Simulation summary

Within DFT-LDA, CsRbH₂ [P4/mmm] ((110)-plane biaxial strain: +2.4%) is found to have a calculated smallest direct gap of 2.586 eV.
Mg₂CoAl [P6₃/mmc] was studied in MS-PBEl, where its formation energy equals -0.01 eV per atom.
Within HSE, Cd2Zn5Te7 [R3m] (-0.5% biaxial strain in the (0001) plane) is found to have a calculated smallest direct gap of 1.785 eV.
Within DFT-LDA, SrZrNi₂Sb₂ [R3m] is found to have a formation energy of -0.65 eV per atom.
Hf₃Ge₂ [P4/mbm] (+4.5% shear deformation between [001] and [110]) was studied in PET-OMAD-S (machine-learned potential), where its energy relative to the unstrained cell equals 10.66 meV/atom and its shear stress equals 4.175 GPa.
Within SevenNet-0 (machine-learned potential), Sc₄ZnCdGa₂ [P4/mmm] is found to have a formation energy of -0.51 eV per atom.
Within HSE06+BSE, Ba2LaNbO6 [C2/m] (+3% uniaxial strain along [010], other dimensions held) (remark: doubtful) is found to have a binding energy of the lowest direct exciton of 0.632 eV and a refractive index at 589 nm with excitons of 2.232.
TiSe₅ [Cmcm] (under 1 GPa) was studied in r2SCAN+D3(BJ), where its lattice constant a equals 3.546 Å, its lattice constant b equals 13.14 Å, its lattice constant c equals 12.05 Å, its density equals 5.239 g/cm³, its mean distance to the nearest neighbour equals 2.487 Å and its shortest distance from Se to its first shell of neighbours equals 2.332 Å.